Simulation summary

| Crystal | System | Functional | Remark | Integrated s spin density within the atom's PAW sphere [electrons] | Spin-up minus spin-down p occupancy of the atom's PAW sphere [electrons] | Local d spin magnetization in the PAW sphere [electrons] |
|---|---|---|---|---|---|---|
| amorphous InGaZnO4 | Zn atom (neighbours O at 1.94, 2.00, 2.03 and 2.09 Å; H at 1.72 Å; nearest metal Zn at 2.85 Å; 1.72 Å from the defect) at interstitial H (charge 0; as H on metal; nearest metals Zn at 1.7 Å, In at 2.1 Å, In at 2.7 Å, In at 3.1 Å and Ga at 3.3 Å) | DFT (r2SCAN) | a learned potential made the glass; the structure isn't a minimum in HSE06; this form is never the stable one in HSE06 | -0.007 | -0.003 | 0.074 |